compound	space group	case	functional	lattice parameter along the a axis [angstrom]	lattice constant b [angstrom]	c-axis lattice parameter [angstrom]	crystal density [g/cm³]	mean nearest-neighbour distance [angstrom]	d_min(I–first shell) [angstrom]
monoclinic FI2KSn	#11	-3% biaxial strain in the (001) plane	r2SCAN+D3(BJ)	8.018	4.353	9.443	4.647	2.627	3.106